crystal, space group, system, theory, remark, result
ordered Zr0.5Ti0.5O2 (001), "P2/c, No. 13", 10.2 Å thick film, DFT (r2SCAN), -, specific surface energy 1.17 J m-2
CoFeTi2, "P4/mmm, No. 123", -, EAM (force field), -, mean atomic volume 14.1 Å^3/atom
ordered ZnS0.5Se0.5, "P3m1, No. 156", "point defect Al_Zn (next to 1 S and 3 Se), site fraction 1/18", hybrid DFT (HSE06), "doubtful: the k-mesh, or the interpolation on it, may be too coarse", calculated max. energy gap near EF 2.447 eV
rock-salt HfC, -, -, DFT (PBEsol), -, mean atomic volume 12.2 Å^3/atom
AlGa2InSe6, "R3, No. 146", "neutral point defect V_Ga (site 1 of 2), relative to the pure elements, supercell of 30 atoms", PET-OMAD-S (machine-learned potential), -, defect formation energy 2.75 eV
Sn2GeSeTe2 (11-20), "P3m1, No. 156", 4.3 Å thick film, revPBE, doubtful: it includes the strain energy of another functional's geometry, specific surface energy 0.05 J m-2
In4SbAsP2, "P-42m, No. 111", -, DFT (r2SCAN), doubtful: it includes the strain energy of another functional's geometry, enthalpy of formation -0.30 eV per atom
GeSc2Se2Te2, Imm2, "(010) surface, 5.7 Å film", DFT (PBEsol), -, average nearest-neighbor distance 2.655 Å; film thickness (nucleus to nucleus) 3.244 Å; shortest interatomic distance d_min 2.543 Å